Simulation summary

Formula  Symmetry  Case  Theory  Remark  Result
a-InZnO (In:Zn = 2:1)  -  In atom (with a share of the trapped electrons; neighbours O at 2.12, 2.15, 2.18 and 2.22 Å; nearest metal In at 2.78 Å; 1.96 Å from the defect) at an O vacancy (charge 0; the missing O was bonded to 3 In; nearest metals In at 1.9 Å, In at 2.0 Å, In at 2.5 Å, Zn at 3.0 Å and Zn at 3.1 Å)  HSE06 ΔSCF on r2SCAN geometries  not checked against measurements; a learned potential made the glass  ΔE$_{B}$(In 3d) with respect to the pristine-film In average -0.57 eV
the reaction CH3OH* → CH3O* + H* on Ru(10-15) precovered with 1.2 chd per nm²  -  1.69 nm² cell, chd: 1,3-cyclohexadiene  r2SCAN+rVV10//rev-vdW-DF2  not checked against measurements  reaction energy E$_{rxn}$, non-interacting separate adsorbates -0.99 eV
the transition state in the aqueous cleavage of the Zr-O bond of Zr(OH)F2-OZr(OH)3 (a cluster model of ZrO2) by acid hydrolysis with H3O⁺  -  3 further explicit waters, etchant at 1 mol/L, hydrolysis; at this point: Zr-O breaks  ωB97M-V/SMD//B3LYP-D4  -  Zr-O Wiberg bond order (bond to the leaving group) 0.06; IAO charge on the central Zr atom 1.89 e; net atomic charge of the leaving O from IAO population analysis -0.81 e
amorphous InGaZnO$_{4}$ with 6.9 OH groups/nm²  -  surface Ga atom (bonded to 3 O, and to N of the adsorbate; 1.1 Å below the adsorbate-free surface's top heavy atom) beside the adsorbed product of the step O-H* + O-Hf(NMe2)3* → (O)2Hf(NMe2)2* + HNMe2 (earlier: Hf(NMe2)4 binds at O-H and loses NMe2 as HNMe2), surface coverage 0.86 nm⁻²  HSE06 ΔSCF on r2SCAN+rVV10 geometries  its lab check passed, but had no case like this; one small patch, and a learned potential made the glass; the surface is metastable, as it has a lower form; the product may have lower forms  Ga 2p3/2 BE shift from the substrate signal 0.38 eV
wurtzite ZnO  P63mc  Li on Zn's site next to N on O's site, charge -1, spin 1/2, about C3v symmetry, nucleus: O with 1 Li at 1.92 Å and 3 Zn at 1.93 to 1.94 Å, 3.35 Å from the atom with the most spin, mean of 3 alike  r2SCAN on HSE06 geometries  -  ¹⁷O NQCC 2.81 MHz; Voronoi spin population of the atom 0.006 electrons
amorphous SiO$_{2}$ (densified) containing one interstitial Co atom  -  in charge state -1, E$_{F}$ = (E$_{VBM}$ + E$_{CBM}$)/2, averaged over the most favourable site per cell  DD-PBE0 on r2SCAN geometries  not checked against measurements; the glass is a bond-switching model  solution energy (atomic Co reference) 2.09 eV
reaction Rh(acac)(CO)2* → Rh(acac)(CO)* + CO* on Rh(111) precovered with 3.8 CO per nm²  -  1.57 nm² cell, acac: acetylacetonate  harmonic transition-state theory on RPBE//rev-vdW-DF2  may be too fast, as any rise to the separated fragments isn't counted  lg(k$_{fwd}$/s⁻¹) at 200 °C 10.9; lg(k$_{fwd}$/s⁻¹) at 300 °C 11.2; lg(k$_{fwd}$/s⁻¹) at 400 °C 11.5; log10 of the reactive sticking coefficient at 300 °C, neglecting site blocking by the layer -3.3
4H-SiC(11$\bar{2}$0), bare  -  etch step CCl4(g) → CCl3 (on 1 Si) + Cl (on 1 Si), where the CCl3 is held only through its Cl, with no bond from its C to the surface (CCl4 breaking its C-Cl bond), 1.07 nm² slab cell  r2SCAN+rVV10  -  r(Cl-C) at the TS, bond broken 2.28 Å; lower bound on the imaginary-mode wavenumber of the transition state 262 cm-1
a-InGaZnO (In:Ga:Zn = 2:1:1)  -  hydroxyl's O at interstitial H (charge +1)  r2SCAN with half a core hole  such values missed their lab check; a learned potential made the glass; some sites aren't minima in HSE06; some sites include a lasting rearrangement of the glass  onset energy E$_{onset}$ of the O K absorption edge at 0.25 Mb (average of the 4 sites with a first coordination shell of 1 In, 1 Ga and 1 Zn, 1 eV broadening, calibrated against the measured ZnO peak) 533.78 eV; O K-edge XANES onset at 0.25 Mb (mean of the 3 sites with 1 In and 2 Zn nearest neighbours, broadened by 1 eV, energy scale aligned to the measured ZnO peak) 533.82 eV; O K-edge XAS centroid (528–548 eV, 1 eV broadening, calibrated to the measured ZnO peak, averaged over 33 sites) 540.03 eV; lowest O K-edge XAS centroid among 33 sites (528–548 eV window, 1 eV broadening, aligned to the experimental peak of ZnO) 539.36 eV; centroid energy E$_{c}$ of the O K-edge X-ray absorption spectrum (integration window 528–548 eV, 1 eV broadening, measured ZnO peak as energy calibrant, largest value for 33 sites) 540.95 eV; 1σ spread of the O K-edge absorption centroid over 33 sites 0.35 eV
amorphous Ga-Zn oxide (Ga:Zn = 1:1)  -  Zn atom (bonded to 4 O at 1.90 to 2.05 Å), defect-free, quenched sample 6  HSE06 on r2SCAN geometries  such values missed their lab check; a learned potential made the glass  ⁶⁷Zn quadrupolar coupling constant C_Q -23.4 MHz
ferroelectric orthorhombic HfO$_{2}$  -  carbon–vacancy defect pair ($\mathrm{C_{O}}$–$\mathrm{V_{O}}$), net charge +2, oxygen site of coordination number 3, defect symmetry C1  PBEsol at r2SCAN's lattice  -  C–O bond length at the defect 1.489 Å
Mg hopping along the Cu/TiN coincidence interface (Cu(111) ∥ TiN(111), N-terminated)  -  surface cell ratio 4:3, misorientation 30°, ε1 = -2.4% and ε2 = -2.4% in TiN  PBEsol  the same calculation in r2SCAN missed its lab check; an idealized interface  Arrhenius activation energy for diffusion along [$\bar{1}$01], including any point-defect formation term 1.01 eV; Arrhenius activation energy for diffusion along [1$\bar{2}$1], including any point-defect formation term 1.01 eV; activation energy difference relative to bulk diffusion, along the easiest direction -0.87 eV; activation enthalpy of s·δ·D$_{gb}$ relative to volume diffusion, lowest-energy direction -1.89 eV